First-principles data

derived from AMSET without the carriers' screening of phonons (r2SCAN's bands fitted to HSE06's, with spin-orbit coupling), and from the phonons' Boltzmann equation (r2SCAN+rVV10) gives Cs$_{3}$NaS$_{2}$ (#11) (temperature: 300) a peak figure of merit with electrons at 600 K for the lattice scaled from 300 K of 0.211.
Experimentally, BaWO4 (tetragonal, I41/a) has a density of 6.4 g/cm³. r2SCANh predicts that barium tungsten oxide (#14) has a theoretical least direct gap of 5.08 eV, a density of 7.22 g/cm³ and an energy above competing phases of 35 meV/atom.